1. Cu3VSe4 in P-43m: AMSET without the carriers' screening of phonons (r2SCAN's bands fitted to HSE06's, with spin-orbit coupling) fraction of electron scattering due to polar phonons in the pure crystal at 600 K 70 %, AMSET n-type PF_best/PF_worst at 600 K and the optimal doping for the best axis 1.0, maximum n-type power factor along the best axis at 600 K (AMSET) 20.4 μW/(cm K²), n-type electrical conductivity from AMSET at a carrier density of 10¹⁹ cm⁻³ and T = 600 K 10 S/cm, electron mobility at n = 10¹⁹ cm⁻³ and 600 K (AMSET) 6 cm2/V·s
2. monoclinic OsSbTe in P21/c, No. 14: AMSET without the carriers' screening of phonons (r2SCAN's bands fitted to HSE06's, with spin-orbit coupling) fraction of electron scattering due to polar phonons in the pure crystal at 600 K 83 %, AMSET n-type PF_best/PF_worst at 600 K and the optimal doping for the best axis 2.6, maximum n-type power factor along the best axis at 600 K (AMSET) 26.8 μW/(cm K²), n-type electrical conductivity from AMSET at a carrier density of 10¹⁹ cm⁻³ and T = 600 K 10 S/cm, electron mobility at n = 10¹⁹ cm⁻³ and 600 K (AMSET) 6 cm2/V·s
3. orthorhombic Cs2PtS2 in Immm, No. 71: AMSET without the carriers' screening of phonons (r2SCAN's bands fitted to HSE06's, with spin-orbit coupling) fraction of electron scattering due to polar phonons in the pure crystal at 600 K 90 %, AMSET n-type PF_best/PF_worst at 600 K and the optimal doping for the best axis 8.9, maximum n-type power factor along the best axis at 600 K (AMSET) 22.7 μW/(cm K²), n-type electrical conductivity from AMSET at a carrier density of 10¹⁹ cm⁻³ and T = 600 K 3 S/cm, electron mobility at n = 10¹⁹ cm⁻³ and 600 K (AMSET) 2 cm2/V·s
4. BeZnSi2P4 in I-4: AMSET without the carriers' screening of phonons (r2SCAN's bands fitted to HSE06's, with spin-orbit coupling) fraction of electron scattering due to polar phonons in the pure crystal at 600 K 86 %, AMSET n-type PF_best/PF_worst at 600 K and the optimal doping for the best axis 1.2, maximum n-type power factor along the best axis at 600 K (AMSET) 61.0 μW/(cm K²), n-type electrical conductivity from AMSET at a carrier density of 10¹⁹ cm⁻³ and T = 600 K 161 S/cm, electron mobility at n = 10¹⁹ cm⁻³ and 600 K (AMSET) 101 cm2/V·s
5. cubic ordered CdTe0.25Se0.75 in P-43m, No. 215: AMSET without the carriers' screening of phonons (r2SCAN's bands fitted to HSE06's, with spin-orbit coupling) fraction of electron scattering due to polar phonons in the pure crystal at 600 K 97 %, AMSET n-type PF_best/PF_worst at 600 K and the optimal doping for the best axis 1.0, maximum n-type power factor along the best axis at 600 K (AMSET) 3.9 μW/(cm K²), n-type electrical conductivity from AMSET at a carrier density of 10¹⁹ cm⁻³ and T = 600 K 216 S/cm, electron mobility at n = 10¹⁹ cm⁻³ and 600 K (AMSET) 135 cm2/V·s
6. tetragonal CuMg2AlSe4 in I-42m, No. 121: AMSET without the carriers' screening of phonons (r2SCAN's bands fitted to HSE06's, with spin-orbit coupling) fraction of electron scattering due to polar phonons in the pure crystal at 600 K 95 %, AMSET n-type PF_best/PF_worst at 600 K and the optimal doping for the best axis 1.0, maximum n-type power factor along the best axis at 600 K (AMSET) 4.4 μW/(cm K²), n-type electrical conductivity from AMSET at a carrier density of 10¹⁹ cm⁻³ and T = 600 K 120 S/cm, electron mobility at n = 10¹⁹ cm⁻³ and 600 K (AMSET) 75 cm2/V·s
7. SbSiTe3 in R-3, temperature: 600, bands: hse06, carriers: electrons, doping: 19: AMSET without the carriers' screening of phonons (r2SCAN's bands fitted to HSE06's, without spin-orbit coupling) fraction of electron scattering due to polar phonons in the pure crystal at 600 K 91 %, polar optical phonon scattering rate of electrons in the pure crystal at 600 K 60.2 per ps, n-type electrical conductivity from AMSET at a carrier density of 10¹⁹ cm⁻³ and T = 600 K 152 S/cm, Seebeck coefficient calculated with AMSET at 600 K and an electron concentration of 10¹⁹ cm⁻³ -234 uV/K
8. trigonal ordered Cd0.2Zn0.8Te in P3m1, No. 156: AMSET without the carriers' screening of phonons (r2SCAN's bands fitted to HSE06's, with spin-orbit coupling) fraction of electron scattering due to polar phonons in the pure crystal at 600 K 94 %, AMSET n-type PF_best/PF_worst at 600 K and the optimal doping for the best axis 36.6, maximum n-type power factor along the best axis at 600 K (AMSET) 7.4 μW/(cm K²), n-type electrical conductivity from AMSET at a carrier density of 10¹⁹ cm⁻³ and T = 600 K 185 S/cm, electron mobility at n = 10¹⁹ cm⁻³ and 600 K (AMSET) 116 cm2/V·s